Calculated properties

r2SCAN meta-GGA predicts that Ca3PdIn3Ge2 (P-62m, hexagonal) has an electric field gradient Vzz at Ca of -0.64 ×10²¹ V/m², a Ca quadrupolar asymmetry parameter ηQ of 0.72, a magnitude of the Ca quadrupole coupling constant of 0.636 MHz, a highest Ca NQR frequency of 0.129 MHz, an electric field gradient Vzz at Pd of 4.10 ×10²¹ V/m² and a Pd quadrupolar asymmetry parameter ηQ of 0.00.
r2SCAN meta-GGA gives Sr3MgTa2O9 (P-3m1, trigonal) an electric field gradient Vzz at Mg of -0.145 ×10²¹ V/m², a Mg quadrupolar asymmetry parameter ηQ of 0.00, a magnitude of the Mg quadrupole coupling constant of 0.695 MHz, a highest Mg NQR frequency of 0.209 MHz, an electric field gradient Vzz at Ta of 3.10 ×10²¹ V/m² and a Ta quadrupolar asymmetry parameter ηQ of 0.00.
r2SCAN meta-GGA gives Pb2Cd3(SeO3)4I2 (P2/c, monoclinic) an electric field gradient Vzz at Pb of -9.65 ×10²¹ V/m², a Pb quadrupolar asymmetry parameter ηQ of 0.44, an electric field gradient Vzz at I of -6.69 ×10²¹ V/m², an I quadrupolar asymmetry parameter ηQ of 0.69, a magnitude of the I quadrupole coupling constant of 111 MHz and a highest I NQR frequency of 31.0 MHz.
r2SCAN meta-GGA predicts that ZrSnO4 (I-4m2, tetragonal) has an electric field gradient Vzz at Zr of 1.57 ×10²¹ V/m², a Zr quadrupolar asymmetry parameter ηQ of 0.00, a magnitude of the Zr quadrupole coupling constant of 6.69 MHz, a highest Zr NQR frequency of 2.01 MHz, an electric field gradient Vzz at Sn of 3.67 ×10²¹ V/m² and a Sn quadrupolar asymmetry parameter ηQ of 0.00.
r2SCAN+rVV10 gives Y8AuAs3Te4 (R-3m, rhombohedral) an electric field gradient Vzz at As of -1.30 ×10²¹ V/m², an As quadrupolar asymmetry parameter ηQ of 0.22, a magnitude of the As quadrupole coupling constant of 9.77 MHz and a highest As NQR frequency of 4.93 MHz.
r2SCAN meta-GGA predicts that HfRhIr (P6_3/mmc, hexagonal) has an electric field gradient Vzz at Hf of 9.08 ×10²¹ V/m², a Hf quadrupolar asymmetry parameter ηQ of 0.00, a magnitude of the Hf quadrupole coupling constant of 740 MHz, a highest Hf NQR frequency of 159 MHz, an electric field gradient Vzz at Rh of 12.8 ×10²¹ V/m² and a Rh quadrupolar asymmetry parameter ηQ of 0.00.
r2SCAN+rVV10 predicts that Cs2Mg3I8 (C2/m) has an electric field gradient Vzz at Cs of -8.23 ×10²¹ V/m², a Cs quadrupolar asymmetry parameter ηQ of 0.17, a magnitude of the Cs quadrupole coupling constant of 0.683 MHz and a highest Cs NQR frequency of 0.146 MHz.
r2SCAN meta-GGA predicts that Zr5GaSb3 (P63/mcm) has an electric field gradient Vzz at Ga of 4.55 ×10²¹ V/m², a Ga quadrupolar asymmetry parameter ηQ of 0.00, a magnitude of the Ga quadrupole coupling constant of 18.8 MHz, a highest Ga NQR frequency of 9.40 MHz, an electric field gradient Vzz at Sb of -6.36 ×10²¹ V/m² and a Sb quadrupolar asymmetry parameter ηQ of 0.79.
r2SCAN+rVV10 gives C10H10Cl6N2O2U (P-1, triclinic) an electric field gradient Vzz at N of 1.81 ×10²¹ V/m², a N quadrupolar asymmetry parameter ηQ of 0.73, a magnitude of the N quadrupole coupling constant of 0.895 MHz, a highest N NQR frequency of 0.835 MHz, an electric field gradient Vzz at U of 73.1 ×10²¹ V/m² and a U quadrupolar asymmetry parameter ηQ of 0.13.
r2SCAN meta-GGA predicts that Hf4C2SbAs (P-6m2, hexagonal) has an electric field gradient Vzz at C of 0.10 ×10²¹ V/m², a C quadrupolar asymmetry parameter ηQ of 0.00, an electric field gradient Vzz at Sb of -19.0 ×10²¹ V/m², a Sb quadrupolar asymmetry parameter ηQ of 0.00, a magnitude of the Sb quadrupole coupling constant of 250 MHz and a highest Sb NQR frequency of 75.0 MHz.
r2SCAN+rVV10 predicts that Cs2Ni3Te4 (Fmmm, orthorhombic) has an electric field gradient Vzz at Cs of 5.52 ×10²¹ V/m², a Cs quadrupolar asymmetry parameter ηQ of 0.90, a magnitude of the Cs quadrupole coupling constant of 0.458 MHz, a highest Cs NQR frequency of 0.089 MHz, an electric field gradient Vzz at Te of -3.04 ×10²¹ V/m² and a Te quadrupolar asymmetry parameter ηQ of 0.42.
r2SCAN meta-GGA gives CaAlSn (P6_3/mmc, hexagonal) an electric field gradient Vzz at Al of 1.07 ×10²¹ V/m², an Al quadrupolar asymmetry parameter ηQ of 0.00, a magnitude of the Al quadrupole coupling constant of 3.79 MHz, a highest Al NQR frequency of 1.14 MHz, an electric field gradient Vzz at Sn of -6.39 ×10²¹ V/m² and a Sn quadrupolar asymmetry parameter ηQ of 0.00.
r2SCAN meta-GGA predicts that LaPdAuSn2 (P2_1/m, monoclinic) has an electric field gradient Vzz at La of 3.40 ×10²¹ V/m², a La quadrupolar asymmetry parameter ηQ of 0.09, a magnitude of the La quadrupole coupling constant of 16.9 MHz, a highest La NQR frequency of 3.63 MHz, an electric field gradient Vzz at Pd of -1.06 ×10²¹ V/m² and a Pd quadrupolar asymmetry parameter ηQ of 0.61.
r2SCAN+U predicts that KLiPuO3 (P2_1/m, monoclinic) has an electric field gradient Vzz at K of -1.99 ×10²¹ V/m², a K quadrupolar asymmetry parameter ηQ of 0.06, a magnitude of the K quadrupole coupling constant of 2.90 MHz, a highest K NQR frequency of 1.45 MHz, an electric field gradient Vzz at Li of 0.107 ×10²¹ V/m² and a Li quadrupolar asymmetry parameter ηQ of 0.60.
r2SCAN+rVV10 predicts that FrKTe4 (P4/mmm, tetragonal) has an electric field gradient Vzz at Te of -70.5 ×10²¹ V/m² and a Te quadrupolar asymmetry parameter ηQ of 0.01.
r2SCAN+rVV10 predicts that AgInCl4 (P-42c) has an electric field gradient Vzz at Cl of 15.2 ×10²¹ V/m², a Cl quadrupolar asymmetry parameter ηQ of 0.59, a magnitude of the Cl quadrupole coupling constant of 30.1 MHz and a highest Cl NQR frequency of 15.9 MHz.
r2SCAN+U gives LiMn2SbO6 (R3, rhombohedral) an electric field gradient Vzz at Li of 0.075 ×10²¹ V/m², a Li quadrupolar asymmetry parameter ηQ of 0.00, a magnitude of the Li quadrupole coupling constant of 0.073 MHz, a highest Li NQR frequency of 0.036 MHz, an electric field gradient Vzz at Sb of 3.27 ×10²¹ V/m² and a Sb quadrupolar asymmetry parameter ηQ of 0.00.
r2SCAN meta-GGA predicts that NaCuPaS3 (Cmcm, orthorhombic) has an electric field gradient Vzz at Na of -0.28 ×10²¹ V/m², a Na quadrupolar asymmetry parameter ηQ of 0.99, a magnitude of the Na quadrupole coupling constant of 0.705 MHz, a highest Na NQR frequency of 0.406 MHz, an electric field gradient Vzz at Cu of -0.62 ×10²¹ V/m² and a Cu quadrupolar asymmetry parameter ηQ of 0.26.
r2SCAN+rVV10 predicts that Sc5SbTe5 (C2/m, monoclinic) has an electric field gradient Vzz at Sb of 3.05 ×10²¹ V/m², a Sb quadrupolar asymmetry parameter ηQ of 0.10, a magnitude of the Sb quadrupole coupling constant of 40.0 MHz and a highest Sb NQR frequency of 12.0 MHz.
r2SCAN meta-GGA gives Ba2PtGa (P2_1/m, monoclinic) an electric field gradient Vzz at Ga of 4.63 ×10²¹ V/m², a Ga quadrupolar asymmetry parameter ηQ of 0.74, a magnitude of the Ga quadrupole coupling constant of 19.1 MHz and a highest Ga NQR frequency of 10.4 MHz.
r2SCAN+U+rVV10 gives Rb2TlMoBr6 (Pmmn) an electric field gradient Vzz at Rb of 1.53 ×10²¹ V/m², a Rb quadrupolar asymmetry parameter ηQ of 0.76, a magnitude of the Rb quadrupole coupling constant of 4.93 MHz, a highest Rb NQR frequency of 2.69 MHz, an electric field gradient Vzz at Tl of 3.75 ×10²¹ V/m² and a Tl quadrupolar asymmetry parameter ηQ of 0.81.
r2SCAN meta-GGA predicts that CrRuRh2 (Pmm2, orthorhombic) has an electric field gradient Vzz at Cr of 0.36 ×10²¹ V/m², a Cr quadrupolar asymmetry parameter ηQ of 1, a magnitude of the Cr quadrupole coupling constant of 1.30 MHz, a highest Cr NQR frequency of 0.751 MHz, an electric field gradient Vzz at Ru of 1.31 ×10²¹ V/m² and a Ru quadrupolar asymmetry parameter ηQ of 0.44.
r2SCAN meta-GGA gives Sc3CoGa2 (Pnma, orthorhombic) an electric field gradient Vzz at Co of 8.18 ×10²¹ V/m², a Co quadrupolar asymmetry parameter ηQ of 0.08, a magnitude of the Co quadrupole coupling constant of 83.1 MHz and a highest Co NQR frequency of 17.8 MHz.
r2SCAN meta-GGA gives FeRh2Pd (R-3m, rhombohedral) an electric field gradient Vzz at Fe of -2.91 ×10²¹ V/m², a Fe quadrupolar asymmetry parameter ηQ of 0.00, an electric field gradient Vzz at Rh of -3.66 ×10²¹ V/m², a Rh quadrupolar asymmetry parameter ηQ of 0.00, an electric field gradient Vzz at Pd of 1.08 ×10²¹ V/m² and a Pd quadrupolar asymmetry parameter ηQ of 0.00.